First-principles data

Compound  Symmetry  System  Theory  Result
La4BiSb3  No. 221  -2.25% uniaxial strain parallel to [001]  r2SCAN  elastic strain energy 7.854 meV/atom; axial stress under uniaxial loading (tensile positive) -3.272 GPa
orthorhombic Sb2Se3  Pnma  -1.5% biaxial strain in the (100) plane  MACE-MPA-0+D3(BJ) (machine-learned potential)  elastic strain energy 2.278 meV/atom; mean in-plane stress (negative in compression) -0.896 GPa
Hg2Zn2S3Te  P3m1  +2.25% shear strain between [1-100] and [0001]  PBE  elastic strain energy 0.530 meV/atom; shearing stress 0.309 GPa
AlB5N6  No. 155  ε_biax = +2% in the (0001) plane, all other strains zero  MACE-MPA-0+D3(BJ) (machine-learned potential)  elastic strain energy 20.02 meV/atom; mean in-plane stress (negative in compression) 16.35 GPa